r²SCAN+rVV10 predicts that the reaction O-Zr(C5H5)(OH)2* + H2O → O-Zr(OH)3* + CpH (co-reactant's ligand exchange; following O-H* + ZrCp(NMe2)3 → O-Zr(C5H5)(NMe2)2* + HNMe2 and then O-Zr(C5H5)(NMe2)2* + H2O → O-Zr(C5H5)(NMe2)(OH)* + HNMe2 and then O-Zr(C5H5)(NMe2)(OH)* + H2O → O-Zr(C5H5)(OH)2* + HNMe2; the grafted Zr is bonded to one O of the surface) on (101) face of α-cristobalite (SiO₂) bearing 4.9 single silanols (≡Si–OH) per square nanometre (1.63 nm² surface cell) (remark: not checked against measurements) has an adsorption energy E_ads of the reactant (negative = exothermic) of -0.83 eV, an E(separated products) − E(separated reactants) of 0.34 eV, a final-state energy with the by-product desorbed, referenced to the isolated reactants (best site found) of 0.28 eV, a reaction energy from isolated reactants to adsorbed products (before desorption) of -0.25 eV and a desorption energy of the gas-phase product of 0.59 eV.
HSE06-D3(BJ)//r²SCAN+rVV10 with a ωB97M-V cluster correction gives the reaction N-H* + Pt(MeCp)Me3 → N-Pt(MeCp)Me2* + CH4 (first ligand exchange) on β-Si₃N₄(0001) slab with 6.0 NH₂ and 6.0 NH surface sites per nm² (1.50 nm² surface cell) (remark: not checked against measurements) an adsorption energy E_ads of the reactant (negative = exothermic) of -0.69 eV, an E(separated products) − E(separated reactants) of 0.33 eV, a reaction energy from isolated reactants to adsorbed products (before desorption) of 0.40 eV and a desorption energy of the gas-phase product of -0.07 eV.